First-principles data

| Compound | Space group | System | Functional | Remark | Result |
|---|---|---|---|---|---|
| pristine W(110) | - | ordered monolayer of the alcohol C10H5F17O (R-OH → RO* + ½ H2, R = 1H,1H,2H,2H-perfluorodecyl) | rev-vdW-DF2 | this kind of calculation missed its lab check | packing density with the lowest energy per molecule (out of 2.36, 2.83 and 3.54) 2.83 molecules/nm² |
| Si nitride Si-N scission by H<sub>3</sub>PO<sub>4</sub> (SiF<sub>3</sub>-NHSiF<sub>3</sub> cluster, aqueous phase) | - | 3 additional explicit water molecules, 1 M etchant, associative mechanism | ωB97M-V/SMD//B3LYP-D4 | this method missed its lab check | electronic energy of the reactant complex relative to the separated reactants -40.0 kJ/mol; electronic energy of the first transition state relative to the separated reactants (Si-O forms and 2 H transfers) -29.6 kJ/mol; electronic energy of the first intermediate relative to the separated reactants (adduct) -87.3 kJ/mol; electronic energy of the second transition state relative to the separated reactants (Si-O forms) -49.3 kJ/mol; electronic energy of the second intermediate relative to the separated reactants (adduct) -71.2 kJ/mol; electronic energy of the third transition state relative to the separated reactants (H transfer) -47.0 kJ/mol |
| TeO<sub>2</sub> in the amorphous state | - | reaction Te-O + NH3 → Te-NH2 + H-O of one molecule with one Te-O bond, averaged over 3 representative bonds | r2SCAN on r2SCAN+rVV10 geometries | barely checked against measurements; a learned potential made the glass; probably about 0.2 eV too low, to judge by coupled cluster on molecules; many such bonds gave no path; at some sites the attacked bond doesn't fully break; at some sites a higher saddle may lie on the way | transition-state energy (relative to the free gas and the empty glass) 1.94 eV |
| Ti<sub>2</sub>AlC | P6<sub>3</sub>/mmc | Cl at a vacancy trap on the C sublattice, relative to the defect-free crystal, Cl adjacent to 6 Ti, HCl as Cl source and H<sub>2</sub> as by-product, pure C as reservoir for the removed C | r2SCAN+rVV10 on rescaled r2SCAN geometries | not checked against measurements | solution energy (without zero-point energy) 2.42 eV; solution energy (with zero-point energy from r2SCAN) 2.45 eV |
| anatase TiO<sub>2</sub> | I4<sub>1</sub>/amd | cobalt at the titanium position, M<sub>tot</sub> = 1 μ_B at q = 0, M<sub>tot</sub> = 2 μ_B at q = -1, metastable state at q = -1 | r2SCAN | the same atoms are lower as another defect; a lower electronic state was found; the host also self-traps holes; such energies were too low in their lab check | vertical emission energy if radiative (hole capture at charge -1) 0.57 eV; vertical photoionization energy (hole release from charge 0) 2.17 eV |
| reaction Si3H8* → SiH3SiH2* + SiH3* on Si-terminated MnP-type RhSi(011) (axes b < a < c) precovered with 10.1 F per nm² | - | 1.58 nm² of surface per periodic cell | RPBE//rev-vdW-DF2 | the surface itself rearranges; the layer rearranges into a lower form than its reference; the layer has a lower arrangement that the search missed; counts from the reactant's rearranged layer; the top may be too high, as its layer is in a higher form than the reactant's; may include a further rebuilding of the surface; only an estimate, as no saddle converged; the reactant is unbound in this method, so this means little | activation barrier from the adsorbed reactant 1.67 eV |
| monoclinic HfO2 | P21/c | F on O's site next to Sr on Hf's site, charge 0, spin 1/2, on the O site with 3 Hf at a mean 2.08 Å, about C1 symmetry, nucleus: Hf with 7 O at 1.97 to 2.32 Å, 2.1 Å from the atom with the most spin | r2SCAN on HSE06 geometries | this charge is never the stable one; the isotropic part lacks core polarization | isotropic ¹⁷⁷Hf hyperfine coupling a -20.0 MHz; axial ¹⁷⁷Hf hyperfine coupling b (A∥ = a + 2b) -1.09 MHz |
| hexagonal La<sub>2</sub>O<sub>3</sub> | - | strontium–vacancy defect pair (Sr<sub>La</sub>–V<sub>O</sub>), charge +1, on the O site with 4 La at 2.37 to 2.45 Å, atom: O with 5 La at 2.63 to 2.78 Å and 1 Sr at 2.68 Å, 2.7 Å from the defect | r2SCAN | - | Bader charge of O (ground state) -1.44 e; change in the Bader charge of O (from the perfect crystal) 0.00 e |
| a-In–Ga–Zn–O with cation ratio In:Ga:Zn = 5:1:3 | - | O atom (bonded to 2 In and 1 Zn; 2.90 Å from the defect) at an O vacancy (charge 0; the missing O was bonded to 3 In and 1 Zn; nearest metals Zn at 1.7 Å, In at 2.0 Å, In at 2.2 Å, In at 2.8 Å and Zn at 3.0 Å) | LAK on r2SCAN geometries | such values missed their lab check; a learned potential made the glass; it may ionize in a larger cell | quadrupole coupling C_Q of ¹⁷O 4.45 MHz |
| α-AlF<sub>3</sub> | - | silver interstitial defect | G0W0 from r2SCAN + r2SCAN relaxation energies | a lower state may be missing; less sure for a partly filled d or f shell; an unsure finite-size correction; the carriers may be the host's own; a charge may not be stable; the host's gap may be too narrow; not converged with the cell's size; not checked against measurements | transition level above valence band (+2/+1) 2.62 eV |
| pristine Cu(111) | - | surface Cu atom (bonded to H and 9 Cu, and to Si of the adsorbate; 0.1 Å above the adsorbate-free surface's top heavy atom; one of 2 alike) beside intact adsorbed SiH2Me2, adsorbate coverage of 1.14 per nm² | r2SCAN+rVV10 | - | bond length Cu-H 1.60 Å; shortest bond length Cu-Cu 2.51 Å; longest bond length Cu-Cu 2.57 Å; bond length Cu-Si (to the adsorbate) 2.39 Å |
| CH3COOH/IrO<sub>2</sub>(110) (clean surface) | - | molecularly adsorbed at 0.83 per nm² | rev-vdW-DF2 | the thin slab distorts; at best metastable, as a reacted form is lower in r2SCAN+rVV10 | shortest bond from adsorbate O to surface Ir 2.06 Å |
| H-terminated Ge(100)-(2×1), one H per dimer atom, after substituting Br for 0.8 H per nm² | - | simulation cell with a 1.28 nm² cross-section parallel to the surface | RPBE//r2SCAN+rVV10 | r2SCAN+rVV10 missed its lab check on level shifts | shift of the vacuum level from the unmodified surface (against the potential deep in the slab) 0.28 eV |
| amorphous In-Zn oxide (In:Zn = 1:3) | - | Zn atom (with a share of the trapped electrons; neighbours O at 1.95 and 1.96 Å; nearest metal In at 2.72 Å; 1.53 Å from the defect) at an O vacancy with one H 3.5 Å away (charge -1; as H on metal; the missing O was bonded to 1 In and 3 Zn; the metals nearest to the vacant site are Zn at 1.5 Å, Zn at 2.0 Å, Zn at 2.1 Å, In at 2.1 Å and In at 3.5 Å) | r2SCAN | such values missed their lab check; a learned potential made the glass; it may ionize in a larger cell; metals trap two of the electrons, and in HSE06 such forms are almost never as stable as charge +1 | quadrupole coupling C_Q of ⁶⁷Zn 41.2 MHz; field-gradient asymmetry η 0.21 |
| wurtzite AlN | P63mc | Si on Al's site next to Zr on Al's site, charge 0, spin 1, about C1 symmetry, nucleus: Al with 4 N at 1.87 to 1.92 Å, 2.88 Å from the atom with the most spin | HSE06 | the isotropic part lacks core polarization | principal ²⁷Al hyperfine value (smallest in size) 6.22 MHz; principal ²⁷Al hyperfine value (middle in size) 6.68 MHz; principal ²⁷Al hyperfine value (largest in size) 8.24 MHz |
| a-SiO<sub>2</sub> (normal density, bond-switching model) | - | one Cl2 molecule, at one cell's bottleneck, in a ring of 7 Si and 7 O atoms, centred 2.54 Å from the nearest atom of the undisturbed glass, closest contact Cl to O 2.61 Å | r2SCAN+rVV10 | the glass is a bond-switching model | length of the hop over the barrier 3.5 Å; largest net move of an atom of the glass in the hop over the barrier 0.4 Å; barrier of that single hop from its shallower side (at coarser settings) 0.66 eV; barrier of that single hop from its deeper side (at coarser settings) 1.18 eV |
| rock-salt MgO | - | titanium–hydrogen defect pair (Ti<sub>Mg</sub>–H<sub>i</sub>), lowest-energy configuration for each charge state | HSE06 | not checked against measurements | transition level above valence band (0/-1) 5.58 eV; pressure coefficient of the transition level's height above the valence band (0/-1) 31 meV/GPa; pressure coefficient of the transition level's depth below the conduction band (0/-1) 34 meV/GPa |
| MoSi<sub>2</sub> | I4/mmm | Cl at a vacancy trap on the Mo sublattice, Cl adjacent to 5 Si | r2SCAN | - | shortest Cl-Si distance 2.07 Å; distance of Cl from the nearest ideal Mo site (a vacated one) 0.91 Å |
| O interstitial near the interface of SiO<sub>2</sub> on the (0001) and (000-1) faces of 4H-SiC, model 3 | - | 4H-SiC (0001) Si-face/SiO<sub>2</sub>, interface 1, 5.6 Å into the 4H-SiC, charge +2 bonded to 1 C and 2 Si, charge -2 bonded to 4 Si | r2SCAN | one site in one model; its depth differs with its charge; the same calculation in HSE06 missed its lab check | transition level above valence band of 4H-SiC (+1/0) 0.02 eV; transition level above valence band of 4H-SiC (0/-2) 2.18 eV |
| C on As's site with added H near the interface of Al2O3 on As-terminated In0.5Ga0.5As(001) | - | 3.8 Å beneath the top (001) surface of In<sub>0.5</sub>Ga<sub>0.5</sub>As, As-terminated, in contact with Al<sub>2</sub>O<sub>3</sub>, interface 1 | r2SCAN | one site in one model; not checked against measurements | binding energy (positive if bound) relative to interstitial H 9.1 Å into the In0.5Ga0.5As (Fermi level at the VBM of In0.5Ga0.5As) 1.64 eV; binding energy (positive if bound) relative to interstitial H 9.1 Å into the In0.5Ga0.5As (Fermi level at mid-gap of In0.5Ga0.5As) 1.64 eV; binding energy (positive if bound) relative to interstitial H 9.1 Å into the In0.5Ga0.5As (Fermi level at the CBM of In0.5Ga0.5As) 1.64 eV |
| aqueous YCl<sub>2</sub>(H<sub>2</sub>O)-OY(OH)<sub>2</sub>(H<sub>2</sub>O) + HF + H<sub>3</sub>O⁺ reaction (Y–O cleavage, Y<sub>2</sub>O<sub>3</sub> cluster model) | - | microsolvated by 3 additional H2O, c(preassociated etchant) = 1 mol/L, entering ligand first adds to the metal center | r2SCAN-D4/SMD//B3LYP-D4 | this method missed its lab check; the metal has fewer neighbors than in many solids, so may react far more easily than its film; the metal may hold too few waters; ωB97M-V's barriers on metals are below measured ones; forms with a further bridge, which can be much lower, were left out | Gibbs energy barrier at 25 °C (largest rise from the reactants or any minimum reached first) 30.9 kJ/mol; log10 of the Eyring rate per bond in s⁻¹ (25 °C, 1 mol/L of preassociated etchant) 7.4 |
| a single Mg adatom on Si(111), with one Cl on each top Si atom | - | - | PBEsol | the same calculation in r2SCAN+rVV10 missed its lab check on metal adatoms; the adatom is metastable, as it's lower once it enters or rearranges the surface | adsorption energy from the free atom (negative if bound) -1.228 eV |
| rutile SnO<sub>2</sub> | - | vanadium at the tin position, spin magnetic moments of 1 and 2 μB in charge states 0 and -1, respectively | HISS | this method missed its lab check | transition level above valence band (0/-1) 2.89 eV; transition level below conduction band (0/-1) 1.16 eV |
| step TaCl* → Ta* + Cl* on the Si-terminated TaSi<sub>2</sub>(10-12) surface with a Si precoverage of 15.7 nm⁻² | - | 1.53 nm² of surface per periodic cell | rev-vdW-DF2 | this method missed its lab check on clean surfaces' barriers; the layer has a lower arrangement that the search missed; the surface itself rearranges; the layer rearranges into a higher form than its reference, and a lower one may exist; the layer is metastable; only an estimate, as no saddle converged | energy of the transition state less that on the clean surface, both relative to the gas -1.32 eV |